Simulation summary

Compound  Space group  System  Theory  Remark  Result
orthorhombic intermetallic LiIr₃  No. 44  single-crystalline, (101) top surface, I ∥ [111̄], specularity parameter p = 0 at all surfaces  r2SCAN + a Boltzmann size-effect model  not checked against measurements; its bulk resistivity comes from a calculation that missed its lab check  thin-film resistivity at 295 K and 5 nm thickness 30.6 micro-ohm cm; thin-film resistivity at 295 K and 10 nm thickness 25.8 micro-ohm cm; thin-film resistivity at 295 K and 20 nm thickness 23.2 micro-ohm cm
a Si dangling bond (backed by three C) near the interface of SiO2 on the polar faces of 4H-SiC  -  0.8 Å into the 4H-SiC from interface 1, the Si face, (0001), of 4H-SiC against SiO2, total charge 0, reaction: Si• + H2S → Si-SH + H  LC-ωPBE + transition-state theory with a kT/h prefactor  one path at one site in one model; more than one step, with one saddle converged; not checked against measurements  lg(kf/s⁻¹), ZPE-corrected, at 125 °C -6.1; lg(kf/s⁻¹), ZPE-corrected, at 400 °C 1.9
polar orthorhombic (Pca21) HfO2 with uncompensated vacancies on 1.56% of the O sites  -  (001) film at 0% biaxial strain, Hf32O63 cell, uniform polarization reversal with the polar and spacer layers swapping roles  HSE06 on r2SCAN+rVV10 geometries  -  theoretical band gap (at the transition state) 2.69 eV
amorphous HfO2 on amorphous In3GaZn2O8  -  O atom (bonded to 3 Hf at 2.04 to 2.31 Å; 5.0 Å from the defect's centre; 4.2 Å into the amorphous HfO2 from the interface) at an O vacancy (charge 0; 0.4 Å into the amorphous HfO2 from the interface) in a stack  r2SCAN ΔSCF on HSE06 geometries  atoms' shifts narrowly missed their lab check; one small model of the interface  ΔBE(O 1s) vs. the interior mean of defect-free amorphous HfO₂ -0.16 eV
4H-silicon carbide  No. 186  pair made of silicon-site arsenic and silicon-site beryllium, 4H polytype, charge 0, spin 1/2, on the hexagonal site of Si and the quasi-cubic site of Si, about C1 symmetry, nucleus: Si with 4 C at 1.86 to 1.90 Å, 1.86 Å from the atom with the most spin, the 2nd highest in isotropic coupling's size of 3 such  DD-PBE0 on HSE06 geometries  -  N↑ − N↓ in the atom's Voronoi cell 0.007 electrons
bare tetragonal SrTiO3(001), SrO-ended  -  ordered monolayer of the thiol C6H6S (R-SH → RS* + H*, R = phenyl, H* on a surface anion), coverage 2.2 molecules nm⁻², 2 per surface cell  rev-vdW-DF2  this kind of calculation missed its lab check; such changes were mostly too negative  work function change upon coating (vacuum level shift, no band bending) 2.30 eV
β-phase Ga₂O₃(010) surface after hydroxylation, with areal densities of 5.8 nm⁻² for terminal OH and 5.8 nm⁻² for bridging OH  -  reaction O-H* + ZrCp(NMe2)3 → O-Zr(C5H5)(NMe2)2* + HNMe2 (first ligand exchange), 1.37 nm² simulation cell  r2SCAN+rVV10  -  d(H–N) at the TS (bond formed) 1.43 angstrom; d(Zr–O) at the TS (bond formed) 2.38 angstrom; R(O-H) in the transition-state geometry, bond broken 1.11 angstrom; R(Zr-N) in the transition-state geometry, bond broken 2.25 angstrom; νi(TS), lower bound 325 cm-1
CH₂CHCH adsorbate on delta-Ni₂Si(100) indexed with b < a < c, Ni termination, precovered with Si at 11.5 nm⁻²  -  periodic surface cell of 1.05 square nanometres  rev-vdW-DF2  this method missed its lab check on clean surfaces; the surface itself rearranges  formation energy (reference species: CH₄(g), H₂(g)) 2.20 eV; shift in adsorption energy vs. the clean surface (positive if weaker) -0.64 eV